Calculations on Bi on Al's site in alpha-Al2O3 (space group R-3c) (charge +2, atom: O with 3 Al at 1.87 to 2.05 Å and 1 Bi at 2.01 Å, 2.0 Å from the defect) with r²SCAN ΔSCF (remark: such values missed their lab check) yield a core-level O 1s binding-energy shift (relative to the perfect crystal) of 1.45 eV, an initial-state part of the O 1s shift (relative to the perfect crystal) of 2.28 eV and a final-state (screening) part of the O 1s shift (relative to the perfect crystal) of -0.83 eV.